Relaxed structures from a DFT study of a free-standing 2 nm thick (0001) film of Cu2Al3 (P-3m1); 20 atomic layers, both faces Al-terminated and cut 0.95 Å above the next Cu layer

They can include metastable forms, forms that only their symmetry keeps from distorting, and reference structures, such as a clean host or a free molecule. Many lattices were held, and may come from another functional.

A film (12 Al and 8 Cu atoms), relaxed in PBEsol:
20
Lattice="4.0963 0 0 2.0481 3.5475 0 0 0 33.5" pbc="T T F"
Al 4.096 2.365 7.45
Cu 2.048 1.182 8.373
Al 0 0 9.087
Cu 4.096 2.365 10.05
Al 2.048 1.182 10.954
Al 4.096 2.365 12.474
Cu 2.048 1.182 13.474
Al 0 0 14.226
Cu 4.096 2.365 15.034
Al 2.048 1.182 16.004
Al 4.096 2.365 17.496
Cu 2.048 1.182 18.466
Al 0 0 19.274
Cu 4.096 2.365 20.026
Al 2.048 1.182 21.026
Al 4.096 2.365 22.546
Cu 2.048 1.182 23.45
Al 0 0 24.413
Cu 4.096 2.365 25.127
Al 2.048 1.182 26.05

A film (12 Al and 8 Cu atoms, spin-polarized), relaxed in r2SCAN:
20
Lattice="4.0963 0 0 2.0481 3.5475 0 0 0 33.5" pbc="T T F"
Al 4.096 2.365 7.495
Cu 2.048 1.182 8.405
Al 0 0 9.083
Cu 4.096 2.365 10.066
Al 2.048 1.182 10.968
Al 4.096 2.365 12.49
Cu 2.048 1.182 13.466
Al 0 0 14.227
Cu 4.096 2.365 15.045
Al 2.048 1.182 16.005
Al 4.096 2.365 17.495
Cu 2.048 1.182 18.455
Al 0 0 19.273
Cu 4.096 2.365 20.034
Al 2.048 1.182 21.01
Al 4.096 2.365 22.532
Cu 2.048 1.182 23.434
Al 0 0 24.417
Cu 4.096 2.365 25.095
Al 2.048 1.182 26.005
